Q: What does r2SCAN give for ordered Mg0.5Hg0.5Te (space group I-42d) (1 GPa)?
A: The dilatation ΔV/V is -2.418 %.

Q: What does LDA give for SnPtGe (space group F-43m)?
A: The elastic stiffness coefficient c44 is 13.69 GPa, the Poisson's ratio (Voigt–Reuss–Hill average) is 0.433, the aggregate compressional wave velocity V_P is 3.696 km/s, the isotropic aggregate V_S is 1.273 km/s and the Debye temperature Θ_D from the average sound velocity is 159.3 K.

Task: estimate the r2SCAN result for Ir2InSn (space group P4/mmm) (remark: doubtful).
Answer: ⟨v_F⟩ 9.510 10⁵ m/s

Task: estimate the HSE06 result for CaHe2TiF6 (space group Fm-3m).
Answer: calculated E_g (direct) 7.056 eV

Task: estimate the PBEsol result for Sr2AuP (space group R3m) (remark: without LO-TO splitting).
Answer: top zone-centre optical mode 219 1/cm

Task: estimate the optPBE-vdW result for Ge3Bi2Se2Te4 (space group R3m).
Answer: calculated energy band gap 0.0 eV

Q: What does PBEsol give for Ca6ZrSe2S6 (space group Fm-3m)?
A: The E_form is -2.0 eV per atom.

Q: What does PBEsol give for Cu2ZnI3Cl (space group Cm)?
A: The directionally averaged hole effective mass (harmonic mean) is 0.605 m₀, the Voigt–Reuss–Hill shear modulus is 13.34 GPa, the VRH-averaged elastic modulus E is 34.74 GPa, the highest zone-center phonon frequency of the computed cell is 239.7 1/cm, the ΔH_mix relative to Cu2ZnI4 (P-42m) and Cu2ZnCl4 (P-42m) is 14.84 meV/atom and the Poisson's ratio (Voigt–Reuss–Hill average) is 0.302.

Task: estimate the LDA result for Ca2CdSe2F2 (space group P-4m2).
Answer: lowest optical phonon frequency at Γ (imaginary shown as negative) 61.60 1/cm

Task: estimate the HSE06 result for TiNbC (space group I41md) (on the lattice of TiVC).
Answer: DOS within ~0.4 eV of E_F 0.434 states/eV per atom

Task: estimate the PET-OMAD-S (machine-learned potential) result for Zr4Ti4Si3Ge (space group I4mm).
Answer: B_0 122 GPa

Q: What does r2SCAN give for Ba3LaY3O9 (space group R3)?
A: The conduction-band effective mass is 0.48 m₀.

Q: What does RPA@r2SCAN give for Y2ScInN4 (space group Pmmm)?
A: The E_form is -1.4 eV per atom.

Q: What does r2SCAN give for Ba2CdAl2O6 (space group C2/m)?
A: The atomic volume is 16 Å^3/atom.

Task: estimate the HSE06 result for VNiGa2 (space group P4/mmm).
Answer: E_form -0.4 eV per atom

Task: estimate the HSE06 result for LaFe2Ge2 (space group I4/mmm) (uniaxially strained by +1.6% along [100], zero transverse strain) (remark: without LO-TO splitting).
Answer: top zone-centre optical mode 332 1/cm